Calculated properties

r²SCAN run on spinel Si3N4, at 300 K finished: lattice thermal conductivity = 120 W/m·K, κL (isotopically pure) = 120 W/m·K, lattice contribution to the thermal conductivity with 100 nm grains = 41 W/m·K, phonon thermal diffusivity = 45 mm²/s, isochoric heat capacity per unit volume = 2.64 MJ/(m³ K), heat-capacity-weighted anharmonic linewidth-to-frequency ratio in percent = 0.30 [experiment: Si3N4 (phase not stated): thermal conductivity = 19 W/(m K) (293 K, crystalline)]
r²SCAN+U run on monoclinic Fe(SeO4)F (#15), at 300 K finished: phononic part of the thermal conductivity for heat flow along the crystallographic a axis = 4.8 W/m·K, κL along b = 2.0 W/m·K, κ_lat (c axis) = 4.6 W/m·K
r²SCAN+U run on trigonal Sr3Mn2FeO9 (#164), at 600 K (remark: metallic, and in good metals electrons carry most of the heat; the lattice part leaves out scattering by electrons, so may be too high) finished: lattice thermal conductivity = 3.1 W/m·K, κL (isotopically pure) = 3.1 W/m·K, lattice contribution to the thermal conductivity with 100 nm grains = 2.8 W/m·K, phonon thermal diffusivity = 0.91 mm²/s, isochoric heat capacity per unit volume = 3.43 MJ/(m³ K), heat-capacity-weighted anharmonic linewidth-to-frequency ratio in percent = 6.0
r²SCAN run on tetragonal NiPd3S4 (#84), at 300 K finished: phononic part of the thermal conductivity for heat flow along the crystallographic a axis = 24 W/m·K, κL along b = 24 W/m·K, κ_lat (c axis) = 18 W/m·K
r²SCAN run on orthorhombic Ca2BN2F (#62), at 600 K finished: phononic part of the thermal conductivity for heat flow along the crystallographic a axis = 2.1 W/m·K, κL along b = 3.3 W/m·K, κ_lat (c axis) = 1.5 W/m·K
r²SCAN run on orthorhombic CuMgO2 (#67), at 600 K finished: lattice thermal conductivity = 8.5 W/m·K, κL (isotopically pure) = 8.6 W/m·K, lattice contribution to the thermal conductivity with 100 nm grains = 6.1 W/m·K, phonon thermal diffusivity = 2.1 mm²/s, isochoric heat capacity per unit volume = 4.13 MJ/(m³ K), heat-capacity-weighted anharmonic linewidth-to-frequency ratio in percent = 3.5
r²SCAN run on gamma′-V2O5 (Pnma), at 300 K finished: lattice thermal conductivity = 2.2 W/m·K, κL (isotopically pure) = 2.2 W/m·K, lattice contribution to the thermal conductivity with 100 nm grains = 1.9 W/m·K, phonon thermal diffusivity = 1.0 mm²/s, isochoric heat capacity per unit volume = 2.16 MJ/(m³ K), heat-capacity-weighted anharmonic linewidth-to-frequency ratio in percent = 4.2 [experiment: V2O5 (Pmmn): thermal conductivity = 4.4 W/(m K) (298 K)]
r²SCAN+rVV10 run on tetragonal Hf3Te2 (#139), at 600 K (remark: metallic, and in good metals electrons carry most of the heat; by r2SCAN, their part is 12 W/(m K) at 300 K; the lattice part leaves out scattering by electrons, so may be too high) finished: lattice thermal conductivity = 3.9 W/m·K, κL (isotopically pure) = 4.0 W/m·K, lattice contribution to the thermal conductivity with 100 nm grains = 2.8 W/m·K, phonon thermal diffusivity = 2.4 mm²/s, isochoric heat capacity per unit volume = 1.66 MJ/(m³ K), heat-capacity-weighted anharmonic linewidth-to-frequency ratio in percent = 1.4
r²SCAN run on tetragonal PtCrSnO6 (#102), at 300 K finished: phononic part of the thermal conductivity for heat flow along the crystallographic a axis = 23 W/m·K, κL along b = 23 W/m·K, κ_lat (c axis) = 25 W/m·K
r²SCAN+rVV10 run on BaB2Se4 (Cc), at 300 K finished: lattice thermal conductivity = 0.89 W/m·K, κL (isotopically pure) = 0.95 W/m·K, lattice contribution to the thermal conductivity with 100 nm grains = 0.73 W/m·K, phonon thermal diffusivity = 0.62 mm²/s, isochoric heat capacity per unit volume = 1.43 MJ/(m³ K), heat-capacity-weighted anharmonic linewidth-to-frequency ratio in percent = 2.7
r²SCAN+U run on trigonal KCr(SO4)2 (#147), at 300 K finished: phononic part of the thermal conductivity for heat flow along the crystallographic a axis = 3.0 W/m·K, κL along b = 3.0 W/m·K, κ_lat (c axis) = 0.68 W/m·K
r²SCAN+rVV10 run on Cu(AsF6)2 (P-1), at 300 K finished: lattice thermal conductivity = 1.5 W/m·K, κL (isotopically pure) = 1.5 W/m·K, lattice contribution to the thermal conductivity with 100 nm grains = 1.4 W/m·K, phonon thermal diffusivity = 0.56 mm²/s, isochoric heat capacity per unit volume = 2.74 MJ/(m³ K), heat-capacity-weighted anharmonic linewidth-to-frequency ratio in percent = 3.2
r²SCAN+rVV10 run on rhombohedral Sc2CF2 (#166), at 300 K finished: lattice thermal conductivity = 21 W/m·K, κL (isotopically pure) = 21 W/m·K, lattice contribution to the thermal conductivity with 100 nm grains = 14 W/m·K, phonon thermal diffusivity = 8.3 mm²/s, isochoric heat capacity per unit volume = 2.56 MJ/(m³ K), heat-capacity-weighted anharmonic linewidth-to-frequency ratio in percent = 1.2
r²SCAN+U run on orthorhombic NiTi2O5 (#63), at 300 K finished: lattice thermal conductivity = 8.9 W/m·K, κL (isotopically pure) = 9.0 W/m·K, lattice contribution to the thermal conductivity with 100 nm grains = 5.2 W/m·K, phonon thermal diffusivity = 3.3 mm²/s, isochoric heat capacity per unit volume = 2.74 MJ/(m³ K), heat-capacity-weighted anharmonic linewidth-to-frequency ratio in percent = 3.0
r²SCAN run on monoclinic IrSe2F (#12), at 600 K finished: lattice thermal conductivity = 7.2 W/m·K, κL (isotopically pure) = 7.3 W/m·K, lattice contribution to the thermal conductivity with 100 nm grains = 4.8 W/m·K, phonon thermal diffusivity = 3.3 mm²/s, isochoric heat capacity per unit volume = 2.15 MJ/(m³ K), heat-capacity-weighted anharmonic linewidth-to-frequency ratio in percent = 2.2
r²SCAN+rVV10 run on monoclinic Cd2ZnTe3 (#9), at 300 K finished: phononic part of the thermal conductivity for heat flow along the crystallographic a axis = 4.3 W/m·K, κL along b = 3.9 W/m·K, κ_lat (c axis) = 3.9 W/m·K